DFT results

Crystal & Symmetry & System & Functional & ¹³C hyperfine tensor eigenvalue with the smallest absolute value [MHz] & ¹³C hyperfine principal value A$_{2}$ (intermediate in magnitude) [MHz] & ¹³C hyperfine tensor eigenvalue with the largest absolute value [MHz] & Core spin-polarisation contribution to the ¹³C Fermi contact term [MHz] \\
\hline
4H-silicon carbide & P6$_{3}$mc, #186 & gallium-for-silicon substitution neighboring a chlorine-for-carbon substitution, 4H polytype, charge -1, spin 1/2, on the hexagonal site of C and the hexagonal site of Si, about C1 symmetry, nucleus: C with 4 Si at 1.83 to 1.89 Å, 1.83 Å from the atom with the most spin & HSE06 & 19.5 & 19.7 & 28.2 & -1.56 \\